Calculations on the gas-phase reaction Pt(PF3)2 → Pt(PF3) + PF3 with PBE0-D3(BJ) yield a Pt-P distance to the leaving ligand in the reactant of 2.188 Å, a total Wiberg-Mayer bond order to the leaving ligand of 0.71, a relaxed force constant of the bond that breaks of 219 N/m, a Bader charge on the leaving ligand in the reactant of 0.16 e and an electronic dissociation energy to unrelaxed fragments of 217 kJ/mol.